Calculated properties

BEEF-vdW predicts that tetragonal NiPt2Co2Fe5 in P4mm (remark: doubtful: it includes the strain energy of another functional's geometry) has an energy of formation of -0.07 eV/atom.

PBEsol predicts that CaNi2Sb2 in I4/mmm has an energy of formation of -0.51 eV/atom.

PET-OMat-S (machine-learned potential) predicts that monoclinic Zn2CdCa3N2As2 in Pm has an energy of formation of -0.64 eV/atom.

HSE06 gives trigonal Hg2CdTe3 in P-3m1 (remark: doubtful: it includes the strain energy of another functional's geometry) an energy of formation of -0.16 eV/atom.

HSE06 predicts that TaIrCu4 in F-43m has an energy of formation of -0.14 eV/atom.

rev-vdW-DF2 gives rhombohedral Sc2CI2 in R-3m (initial space group C2/m) an energy of formation of -1.19 eV/atom.

MACE-MPA-0 (machine-learned potential) gives Ca2HfTi3Ir4 in C222 an energy of formation of -0.73 eV/atom.

RPA@r²SCAN gives cubic Cu4HfMg in F-43m an energy of formation of -0.11 eV/atom.